DFT results

Calculations on Rb2CaHfSe4 in C2/m with HSE06@PBE yield a calculated smallest direct gap of 2.028 eV.
Calculations on Al2 Bi1 O6 Sc1 in R3, #146 with PBE yield a hole mass (harmonic mean over directions) of 1.661 m_e, a shear modulus (Hill average) of 88.94 GPa, a Young's modulus (Hill average) of 223.8 GPa, a highest zone-centre vibration of the computed cell of 692.6 cm⁻¹, an energy of mixing from BiAlO3 and ScAlO3 in the R3c structure of 39.09 meV/atom and a Poisson's ratio (Hill average) of 0.258.
With MACE-MPA-0 (machine-learned potential), we obtain for Al1 As1 Ga1 Sb1(11$\bar{2}$0) in P3m1, #156 (film 4.2 angstroms in thickness) a surface energy of 0.44 J/m².
Calculations on the point defect S$_{\mathrm{Pt}}$[0] in cooperite (PtS) (biaxial ε$_{∥}$ = -1% on (001), 32 atoms/cell) with PBEsol yield a calculated widest gap near the Fermi level of 0.548 eV and a calculated gap between filled and empty levels of 0.548 eV. Experimentally, undoped PtS (P42/mmc) has a band gap of 0.64 eV (thermal gap).